| crystal | space group | case | theory | electronic density of states near the Fermi level (within about 0.4 eV) [states/eV per atom] |
|---|---|---|---|---|
| Ir8In | I4/mmm, tetragonal | copper replacing iridium (next to 2 In and 10 Ir), 1-in-24 replacement | r2SCAN meta-GGA | 1.063 |